- cubic Ti3Sn (Pm-3m), (001) plane strained biaxially by +1.6%: HSE06 calculated E_gap 0.00 eV
- rhombohedral Mg2Cd3S4Te (R3m): PET-OMat-S (machine-learned potential) G_Hill 16.13 GPa, E_VRH 43.49 GPa, elastic constant C11 74.09 GPa, elastic constant C12 36.03 GPa, elastic constant C13 31.98 GPa, elastic constant C33 82.63 GPa
- orthorhombic ZrV2C (Cmcm), (010) plane strained biaxially by -2.4%: PET-OMat-S (machine-learned potential) E(ε) − E(0) 17.31 meV atom⁻¹, mean in-plane stress (negative in compression) -9.060 GPa
- orthorhombic Cu3SF8 (C222): PBEsol ΔEf -1.22 eV per atom
- rhombohedral SrSnS2 (R-3m): r2SCAN ΔEf -1.40 eV per atom
- tetragonal CaCoSb2 (P4/nmm), under 2 GPa pressure: HSE06 magnetic moment per atom 0.45 μB per atom
- Fe2P-type Pt2Ge (P-62m): MACE-MPA-0 (machine-learned potential) average volume per atom 15.7 Å³/atom
- TaSe2 (R-3m), +0.8% biaxial strain in the (0001) plane: rev-vdW-DF2 electronic DOS in a window of about ±0.2 eV centered on the Fermi energy 0.564 states/eV per atom, Fermi velocity averaged over the Fermi surface 4.788 10⁵ m/s, E(ε) − E(0) 1.088 meV atom⁻¹, mean in-plane stress (negative in compression) 1.080 GPa